Relaxed structures from a DFT study of F on O's site next to Y on Hf's site in HfO2 (Pca21); on the O site with 3 Hf at a mean 2.10 Å

They can include metastable forms, forms that only their symmetry keeps from distorting, and reference structures, such as a clean host or a free molecule. Many lattices were held, and may come from another functional. Learned potentials proposed many of the starting structures, and made any amorphous part.

A supercell with the defect (1 F, 47 Hf, 95 O and 1 Y atoms, charge -1, net moment 1 μB), relaxed in HSE06:
144
Lattice="-5.2461 -10.0602 5.0588 -5.2461 5.0301 -10.1176 5.2461 -5.0301 -10.1176" pbc="T T T"
Y -0.084 -1.192 -17.726
O -1.374 -4.833 -16.463
O -1.453 0.146 -16.378
O -3.29 -2.842 -15.891
F -0.727 -2.221 -15.701
Hf -2.432 -6.178 -15.185
Hf -2.544 -1.123 -15.113
Hf 0.36 -3.97 -15.049
O -3.836 -5.215 -13.915
O -1.229 -4.838 -13.898
O -3.863 -0.17 -13.903
O -1.223 0.185 -13.895
O -4.551 -7.881 -13.359
O -1.923 -7.197 -13.376
O -4.527 -2.847 -13.379
O 0.693 -2.879 -13.326
O -1.94 -2.143 -13.328
Hf 2.441 -3.888 -12.685
Hf -2.794 -8.865 -12.628
Hf -5.421 -6.199 -12.64
Hf -0.202 -6.231 -12.606
Hf -2.789 -3.862 -12.644
Hf -0.179 -1.169 -12.619
Hf -2.789 1.19 -12.635
O -1.392 -9.865 -11.387
O -4.041 -5.199 -11.383
O 1.216 -5.219 -11.352
O 3.857 -4.856 -11.407
O -1.41 -4.842 -11.371
O -4.02 -0.202 -11.4
O -1.401 0.19 -11.379
O -3.979 -10.14 -11.322
O -3.317 2.177 -10.872
O -3.34 -7.828 -10.829
O -5.962 -7.205 -10.841
O -0.719 -7.205 -10.793
O -3.328 -2.87 -10.823
O 1.918 -2.85 -10.833
O -5.955 -2.177 -10.837
O -0.699 -2.175 -10.821
Hf -2.457 -11.222 -10.125
Hf -5.075 -8.87 -10.095
Hf 0.179 -8.893 -10.108
Hf -2.453 -6.183 -10.09
Hf 2.802 -6.194 -10.102
Hf -5.074 -3.854 -10.103
Hf 0.195 -3.858 -10.1
Hf -2.444 -1.188 -10.12
Hf -5.066 1.149 -10.142
O -1.232 -9.862 -8.856
O -6.462 -4.845 -8.857
O 3.968 -4.762 -8.895
O -3.84 -0.268 -8.865
O -6.466 0.162 -8.88
O -1.215 0.179 -8.866
O -3.856 -10.27 -8.828
O -3.844 -5.215 -8.844
O 1.393 -5.236 -8.826
O -1.213 -4.834 -8.841
O -4.491 2.047 -8.424
O -1.912 -12.225 -8.317
O -4.54 -7.89 -8.295
O 0.675 -7.913 -8.284
O -7.154 -7.196 -8.31
O -1.936 -7.186 -8.273
O 3.282 -7.246 -8.34
O -4.55 -2.878 -8.28
O 0.72 -2.861 -8.296
O -7.157 -2.176 -8.308
O -1.91 -2.176 -8.301
Hf -0.19 -11.237 -7.585
Hf -2.8 -8.894 -7.576
Hf 2.452 -8.898 -7.597
Hf -5.416 -6.192 -7.582
Hf -0.179 -6.209 -7.581
Hf -8.051 -3.851 -7.582
Hf 2.468 -3.873 -7.574
Hf -2.802 -3.846 -7.564
Hf -5.419 -1.165 -7.586
Hf -0.172 -1.17 -7.591
Hf -2.806 1.167 -7.626
O -4.034 -10.241 -6.311
O 1.219 -10.237 -6.324
O -1.408 -9.873 -6.324
O -9.27 -5.215 -6.331
O -4.03 -5.221 -6.317
O 1.185 -5.206 -6.304
O -6.647 -4.832 -6.33
O -1.414 -4.84 -6.318
O -3.959 -0.222 -6.324
O -1.382 0.221 -6.332
O -3.462 2.325 -5.97
O -0.703 -12.22 -5.771
O -3.321 -7.896 -5.765
O -5.941 -7.198 -5.789
O -0.693 -7.2 -5.762
O 1.913 -2.862 -5.757
O -8.573 -2.835 -5.795
O -5.939 -2.159 -5.765
O -0.711 -2.157 -5.79
O -3.32 -2.867 -5.745
Hf 0.172 -13.911 -5.057
Hf 0.184 -8.889 -5.056
Hf -7.68 -6.193 -5.065
Hf -2.446 -6.203 -5.053
Hf 0.151 -3.832 -5.053
Hf -2.45 -11.247 -5.047
Hf -5.07 -8.88 -5.049
Hf -5.063 -3.848 -5.039
Hf -2.43 -1.141 -5.048
O -3.839 -10.247 -3.794
O -1.206 -9.864 -3.796
O -3.829 -5.239 -3.792
O -9.013 -5.145 -3.838
O -6.44 -4.855 -3.8
O -1.212 -4.855 -3.8
O -1.202 0.153 -3.798
O -3.92 -0.389 -3.708
O -7.147 -7.208 -3.282
O -1.932 -12.204 -3.219
O -4.54 -7.896 -3.239
O -1.918 -7.209 -3.243
O -4.581 -2.929 -3.192
O 0.71 -2.861 -3.248
O -1.904 -2.199 -3.248
Hf -2.798 -8.895 -2.525
Hf -5.42 -6.201 -2.528
Hf -0.191 -6.212 -2.522
Hf -2.81 -3.856 -2.521
Hf -0.173 -1.181 -2.51
O -4.026 -10.256 -1.268
O -1.41 -9.868 -1.262
O -4.03 -5.238 -1.257
O -1.42 -4.862 -1.281
O -3.337 -7.899 -0.717
O -5.98 -7.206 -0.721
O -3.337 -2.865 -0.716
O -0.705 -2.181 -0.716
Hf -2.454 -11.231 0.002
Hf -5.078 -8.889 -0.002
Hf -2.455 -6.207 0.003
O -3.837 -10.246 1.26
O -3.849 -5.232 1.26
O -4.546 -7.891 1.808
